Simulation summary

## periclase (magnesium oxide), neutral Mg vacancy (V_{Mg}), 54-atom cell, O-rich
LDA results
formation enthalpy: 2.74 eV

## VMn in Pm-3m, (110) surface, 6.0 Å film
LDA results
remark: doubtful
avg. NN distance r_NN: 2.386 Å
height difference between the highest and lowest nuclei in the film: 3.953 Å
closest atom–atom distance: 2.346 Å